[r2SCAN] HfZrO4 in P21/c, interstitial Mg: relaxation volume of one Mg interstitial = 8.3 Å^3, difference in total cell magnetic moment (with minus without one interstitial Mg atom) = 0.00 μ_B